Computed values

We ran DFT (PBEsol) on a (100) slab of Li$_3$Cl$_2$I (I4/mmm, No. 139) (d$_{slab}$ = 3.9 Å) and found that its γ$_{surf}$ is 0.15 J m⁻².
We ran DFT (PBE) on the $\mathrm{V_{Ni}}$[0] defect in nickel oxide (R$\bar{3}$m, No. 166) (supercell size: 28 atoms, chemical potential limit: Ni-rich) (remark: doubtful) and found that its formation energy is 0.26 eV.
When a nanosheet of NbVS$_2$Se$_2$ is calculated with DFT (PBE), the a-axis lattice constant is 3.378 Å, the average nearest-neighbor distance is 2.448 Å, the thickness between the outermost atoms is 3.162 Å, the mean V–neighbor distance (6 nearest neighbors) is 2.464 Å and the mean Nb–neighbor distance (6 nearest neighbors) is 2.529 Å.
We ran PET-MAD-S 1.6 (machine-learned potential) on CsRbPdCl$_6$ (F$\bar{4}$3m, No. 216) and found that its VRH shear modulus G is 7.14 GPa, its E$_{Hill}$ is 17.86 GPa, its highest Γ-point phonon frequency of the simulation cell is 335.2 cm^-1, its ν (Hill average) is 0.250, its longitudinal wave speed c$_L$ in a polycrystal is 2.511 km/s and its transverse wave speed c$_T$ in a polycrystalline solid is 1.449 km/s.
When the $\mathrm{V_{Ti}}$[0] defect in NaTiO$_2$ (R3m, No. 160) (28-atom cell, μ$_i$ = μ$_i$(pure element)) is calculated with r2SCAN meta-GGA, the formation energy is 0.96 eV.
We ran BKS (force field) on a (001) slab of moganite (silica) (d$_{slab}$ = 3.4 Å) (remark: doubtful) and found that its γ$_{surf}$ is 1.89 J m⁻². When SiO2 (phase not stated) is measured, the mean surface energy is 0.287 J/m².
We ran DFT (PBEsol) on a (010) slab of TiPdSi$_2$ (Pmc2$_1$, No. 26) (d$_{slab}$ = 9.5 Å) and found that its average nearest-neighbor distance is 2.413 Å, its slab thickness between the outermost nuclei is 8.806 Å and its minimum interatomic distance is 2.343 Å.
We ran PET-OMat-S (machine-learned potential) on Fe$_3$NiB$_4$ (Pm, No. 6) and found that its bulk modulus K is 258 GPa.
When Ga$_2$AlAs$_3$ (Cmc2$_1$, No. 36) is calculated with r2SCAN meta-GGA, the orientationally averaged effective hole mass (harmonic average) is 0.204 m_e.
We ran DFT-LDA on the (11-20) surface of TiClF (P63/mmc) (6.1 Å film) and found that its net spin moment is 0.13 μB/atom.
We ran DFT (PBEsol) on the $\mathrm{Li_{Mg}}$ defect in MgAg$_3$ (I4/mmm, No. 139) (substituted fraction x = 1/8) and found that its electronic DOS in a window of about ±0.4 eV centered on the Fermi energy is 0.281 states/eV per atom.
We ran r2SCAN meta-GGA on the $\mathrm{Li_{i}}$[0] defect in cubic perovskite lithium barium fluoride (40-atom cell, μ$_i$ = μ$_i$(pure element)) and found that its formation energy is 3.94 eV.
When P substituting for Se (next to 6 Bi) in Bi3InS3Se3 (Cm) (1 in 9) is calculated with PBE+D3(BJ) (remark: doubtful: the moment doesn't fit the electron count, so bands are partly filled on this k-mesh), the total spin magnetic moment of the cell is 0.552 μB and the highest spin magnetic moment among all atomic sites is 0.056 μB.
We ran PET-MAD-S 1.6 (machine-learned potential) on LiAg2Ga (Fm-3m) and found that its cell volume per atom is 15.7 Å3/atom.
When magnesium manganite (I4$_1$/a, No. 88) is calculated with vdW-DF (remark: not the ground state), the highest spin magnetic moment among all atomic sites is 3.664 μB.
When Sc$_2$AlInN$_4$ (Cm, No. 8) is calculated with DFT (PBE), the mean Sc–neighbor distance (6 nearest neighbors) is 2.246 Å and the mean Al–neighbor distance (6 nearest neighbors) is 2.146 Å.